DFT results

DFT (r2SCAN) run on In8IrCe2 (001) (P4/mmm), outermost layer 2 In, subsurface CeIn finished: work function = 4.21 eV
hybrid DFT (HSE06) run on δ-yttrium sulfide (001), outermost layer S, subsurface Y, from the bulk band edges finished: electron affinity = 3.43 eV
DFT (r2SCAN) run on 4H-SiC (P63mc), B on C's site next to interstitial H finished: transition level above valence band (0/-2) = 2.45 eV
r2SCAN with HSE06 band edges run on Mo4Y2O15 (P21/c), Mo-on-Y antisite defect (Mo_Y) (remark: further charges may be stable) finished: zero phonon line (electron capture at charge +2) = 2.49 eV, relaxation energy (electron capture at charge +2) = 0.67 eV, mean phonon energy (electron capture at charge +2) = 90 meV, lower bound on the Huang Rhys factor (electron capture at charge +2) = 7.4, classical barrier to nonradiative capture (electron capture at charge +2) = 1.25 eV, emission peak if radiative (electron capture at charge +2) = 1.83 eV
DFT (r2SCAN) run on NaRbO (100) (P4/nmm), outermost layer half a plane of NaRbO, subsurface NaRbO finished: surface energy = 0.48 J/m2
r2SCAN with HSE06 band edges run on coesite (SiO2) (C2/c), interstitial Li, in the growth that favours it most (remark: further charges may be stable) finished: formation energy with Fermi level at valence band top (charge +1) = -3.53 eV, formation energy with Fermi level at valence band top (charge 0) = 2.80 eV
DFT (r2SCAN) run on Y5Si4 (Pnma), dilute As impurity (remark: it replaces Si) finished: heat of solution at saturation = 0.65 eV, change of volume = 1.4 Å³ per solute atom
DFT (r2SCAN) run on Ga2CuTi (111) (P4/mmm), outermost layer Ga2CuTi, subsurface Ga2CuTi finished: outer atoms move out from slab middle (Ti) = -0.13 Å, outer atoms move out from slab middle (Cu) = -0.01 Å, outer atoms move out from slab middle (Ga) = 0.16 Å
DFT (r2SCAN) run on cuprite cuprous oxide, Mg-Zn pair (Mg_Cu–Zn_Cu) (remark: the host may rearrange around Mg_Cu–Zn_Cu(+1)) finished: binding energy (positive if they attract) (Mg_Cu(+1) + Zn_Cu(0) → Mg_Cu–Zn_Cu(+1)) = 0.63 eV
r2SCAN+rVV10 with HSE06 band edges run on C7H14ClN10NdO6 (P-1), vacant H site (Va_H), site multiplicity 2, Wyckoff letter i, coordinates 0.48, 0.34, 0.74 (remark: further charges may be stable; 4f levels left out) finished: transition level above valence band (0/-1) = 2.05 eV, transition level below conduction band (0/-1) = 3.28 eV
r2SCAN with HSE06 band edges run on TiMg6O8 (Fm-3m), Tm atom occupying a Mg lattice site (Tm_Mg) finished: emission width at 300 K (hole capture at charge 0) = 0.58 eV
hybrid DFT (HSE06) run on Li2GeO3 (lithium metagermanate) (Cmc21), (100) slab, outermost layer Li, subsurface O, from the bulk band edges finished: electron affinity = 1.72 eV
DFT (r2SCAN) run on zinc-blende ZnSe, interstitial Cr diffusion, 2+ charge state, unpaired electrons: 4 (remark: this method missed its lab check) finished: migration barrier (in all three dimensions) = 0.66 eV
hybrid DFT (HSE06) run on AlNa3K6Sb4 (10-10) (P63/mmc), outermost layer Na, subsurface Al, from the bulk band edges finished: electron affinity = 1.61 eV
DFT (r2SCAN) run on TaZr4N4 (I4/m), neutral vacant Ta site (Va_Ta), μ_Ta at the Ta-rich limit finished: formation energy = 2.44 eV
r2SCAN with HSE06 band edges run on Rh2O3(II)-type gallium oxide, Cr atom occupying a Ga lattice site (Cr_Ga) finished: emission width at 300 K (electron capture at charge +1) = 0.68 eV
hybrid DFT (HSE06) run on BeCd3S4 (I-42m), Al atom occupying a Be lattice site (Al_Be) finished: transition level above valence band (+1/0) = 2.67 eV, transition level below conduction band (+1/0) = 0.04 eV
hybrid DFT (HSE06) run on CaNi(CO3)2 (R-3), (10-14) surface, ending in O over O and C, from the bulk band edges finished: ionization potential = 7.44 eV
r2SCAN+rVV10 run on GaxIn1−xSb (x = 0.244) (F-43m), chemically disordered alloy finished: volume = 33.1 Å³/atom
r2SCAN+rVV10 run on Te2Se (11-20) (P63mc), outermost layer Te2Se, subsurface Te2Se finished: surface energy = 0.43 J/m2
r2SCAN+rVV10 run on RbFeS2 (Immm), (010) surface, ending in S over Rb2Fe2S2 finished: surface energy = 0.33 J/m2
DD-RSH-CAM run on ZnBr2 (zinc bromide) (I41/acd), Mn atom occupying a Zn lattice site (Mn_Zn) finished: transition level above valence band (+1/0) = 0.03 eV, transition level below conduction band (+1/0) = 6.12 eV, transition level above valence band (0/-2) = 5.70 eV, transition level below conduction band (0/-2) = 0.45 eV
DFT (r2SCAN) run on B2 WTa, dilute Al impurity (remark: it replaces W) finished: heat of solution at saturation = 0.35 eV, change of volume = 0.3 Å³ per solute atom
DFT (r2SCAN) run on RhCoCa2O6 (010) (P-1), outermost layer Ca, subsurface O finished: work function = 3.97 eV